| Crystal | Symmetry | System | Method | Remark | Electron band mass [m0] | lab value |
|---|---|---|---|---|---|---|
| Pb<sub>2</sub>TiSnO<sub>6</sub> | P4mm, No. 99 | -1.2% uniaxial strain along [001] | LDA | - | 0.48 | - |
| Al3B4N7 | Cm | at 8 GPa | GLLB-SC | - | 0.61 | - |
| Hf2N2O | I4/mmm | - | PBE+U | doubtful | 0.30 | - |
| ZrPtS2Se2 | - | sheet, +0.75% uniaxial strain in its plane, at right angles to a shortest lattice vector | GFN1-xTB (tight binding) | doubtful | 0.70 | - |
| MgPbF<sub>4</sub> | Pmn2<sub>1</sub>, No. 31 | - | GLLB-SC | doubtful | 1.48 | - |
| CrCl<sub>2</sub> | Pnn2, No. 34 | -0.8% biaxial strain in the (001) plane | PBEsol | doubtful: the result may have an error that comes from the set-up or the analysis | 2.11 | - |
| SiGeO<sub>4</sub> | I4<sub>1</sub>md, No. 109 | - | PBEsol | - | 0.34 | - |
| SnPbTeSe | Cm, No. 8 | - | PBE | doubtful | 0.17 | - |
| CdF2 | Pbcn | - | GLLB-SC | - | 0.52 | CdF2 (Fm-3m): electron mass = 0.4 m_e |
| H2SeO4 | P212121 | +1% uniaxial strain along [010], other dimensions held | LDA | - | 0.61 | - |
| LaScO<sub>3</sub> | P3m1, No. 156 | - | PBE | - | 1.04 | - |
| WMoTe<sub>4</sub> | P-6m2, No. 187 | +2.4% shear strain between [1-100] and [0001] | rev-vdW-DF2 | doubtful | 0.47 | - |
| Zn2GeO3 | P3m1 | - | r2SCAN+rVV10 | - | 0.29 | - |
| ZnCdGaSc<sub>3</sub>O<sub>8</sub> | R3m, No. 160 | - | AM05 | - | 0.32 | - |
| YLuO<sub>3</sub> | R32, No. 155 | -2% biaxial strain in the (11-20) plane | PBE | - | 0.44 | - |
| Ga<sub>3</sub>AlO<sub>6</sub> | Cm, No. 8 | +2% uniaxial strain along [010] | LDA | - | 0.27 | - |
| LiZnPO<sub>4</sub> | I-4, No. 82 | -2% uniaxial strain along [001] | PBEsol | - | 0.53 | - |
| LiCuS | P6<sub>3</sub>/mmc, No. 194 | +1% biaxial strain in the (0001) plane | PBE+D3 | - | 0.18 | - |
| Ge3Si5 | Cm | - | PBE | - | 0.26 | - |
| CsRbAgInCl<sub>6</sub> | F-43m, No. 216 | - | PBEsol | - | 0.26 | - |
| Ta<sub>2</sub>O<sub>5</sub> | Pmmn, No. 59 | - | PBE | - | 0.47 | - |
| Al4N3F3 | C2 | +1% biaxial strain in the (001) plane | PBE | - | 0.34 | - |
| GaAl<sub>3</sub>N<sub>4</sub> | Cm, No. 8 | +1% biaxial strain in the (001) plane, other dimensions held | PBE+D3 | - | 0.30 | - |
| CdZn<sub>3</sub>O<sub>4</sub> | Cm, No. 8 | - | PBE | - | 0.08 | - |
| Ti<sub>5</sub>SiN<sub>8</sub> | I-4, No. 82 | - | AM05 | - | 1.27 | - |
| 2H-GaP | - | +1.5% uniaxial strain along [1-100], other dimensions held | PBEsol | - | 0.17 | unstrained GaP (zincblende, F-43m): electron mass = 0.35 m_e (X minimum) |
| InGaSe<sub>2</sub> | - | two-dimensional structure, +1.5% biaxial strain in its plane | rev-vdW-DF2 | - | 0.15 | - |
| BaHgGeSe<sub>4</sub> | Ama2, No. 40 | +3.6% shear strain between [001] and [010] | PBE | - | 0.51 | - |
| Ga<sub>4</sub>SeS<sub>3</sub> | - | two-dimensional structure, +1.6% uniaxial strain in its plane, at right angles to a shortest lattice vector | r2SCAN+D3(BJ) | - | 0.21 | - |
| MgCdGa4O8 | F-43m | +2% uniaxial strain along [110] | PBEsol | - | 0.24 | - |
| InSe | - | sheet, +0.75% biaxial strain in its plane | PW91 | - | 0.18 | - |
| Pb<sub>2</sub>HfTiO<sub>6</sub> | Fm-3m, No. 225 | - | PBE | - | 0.83 | - |